First-principles data

crystal & space group & case & functional & isotropic ¹⁷O hyperfine coupling a [MHz] & axial ¹⁷O hyperfine coupling b (A∥ = a + 2b) [MHz] & quadrupole coupling eQVzz/h of ¹⁷O [MHz] & net spin on the atom (in its Voronoi cell) [electrons] \\
\hline
alpha-Al2O3 & R-3c & Cl on O's site next to Zn on Al's site, charge +1, spin 1/2, about C1 symmetry, nucleus: O with 4 Al at 1.88 to 2.05 Å, 2.39 Å from the atom with the most spin & DD-PBE0 on HSE06 geometries & -30.6 & -27.8 & -1.11 & 0.157 \\